First-principles data

Calculations on Li$_3$Rh$_3$Pd$_2$In$_2$ (R$\bar{3}$m, rhombohedral) with DFT (r2SCAN) yield a density of 8.78 g/cm³, an energy above competing phases of 57 meV/atom, a cohesive energy of 3.79 eV/atom and a states at Fermi level of 0.53 per eV per atom.
With r2SCAN+rVV10, we obtain for the (103) surface plane of IrGe$_4$As$_3$ (P1, triclinic) (remark: may be polar) a surface energy of 1.29 J/m2.
Calculations on Au$_2$ScInO$_4$ (P$\bar{3}$m1, trigonal) with hybrid DFT (HSE06) yield a volume of 14.3 Å³/atom.
With DFT (r2SCAN), we obtain for the erbium palladium germanide ErPd3Ge2 (C2/m) an energy of the cheapest swap of two unlike atoms of 1.64 eV.
Calculations on rhombohedral perovskite LaAlO$_3$ with DFT-PBEsol yield a computed least direct gap of 3.97 eV. As measured, it has a band gap of 5.6 eV (perovskite).
With DFT (r2SCAN), we obtain for the (001) surface of Ni10CuZn7TlTe2 (I4mm) (no spin) a surface energy of 0.23 J/m2.
Calculations on Sc3Bi2Br2 (R-3m) with r2SCAN+D4 yield a volume of 27.6 Å³/atom.
With DFT (r2SCAN), we obtain for HfTaC$_2$ (P4/nmm, tetragonal) a density of 13.56 g/cm³, an energy above competing phases of 33 meV/atom, a cohesive energy of 8.28 eV/atom and a states at Fermi level of 0.22 per eV per atom. Experimentally, Ta0.5Hf0.5C (alloy, rock salt, Fm-3m) has a density of 13.6 g/cm³ (X-ray diffraction).
Calculations on LaMg$_2$P$_2$ (P$\bar{3}$m1, trigonal) with DFT (r2SCAN) yield a shear modulus of 49 GPa and a Young's modulus of 120 GPa.
Calculations on Ta10Te5Se13 (Cm) with r2SCAN+rVV10 yield a volume of 22.1 Å³/atom.
With DFT (r2SCAN), we obtain for Nb$_3$VCo$_2$Ni$_2$Sn$_4$ (Cmm2, orthorhombic) a computed band gap of 0.00 eV.
Calculations on RbNa$_2$CaPd$_6$B$_2$ (P6/mmm, hexagonal) with DFT (r2SCAN) yield a computed band gap of 0.00 eV.